First-principles data

| crystal | case | method | remark | quadrupole coupling C_Q of ¹⁷O [MHz] |
|---|---|---|---|---|
| a-InGaZnO4 at a low density of 4.75 g/cm³ | O atom (bonded to 2 In and 1 Ga; 2.91 Å from the defect) at interstitial H (charge -1; as a hydroxyl; nearest metals Zn at 2.6 Å, In at 2.8 Å, In at 2.8 Å, Zn at 2.9 Å and Zn at 3.1 Å) | HSE06 on r²SCAN geometries | such values missed their lab check; a learned potential made the glass; it may ionize in a larger cell; metals trap two of the electrons, and in HSE06 such forms are almost never as stable as charge +1 | 4.48 |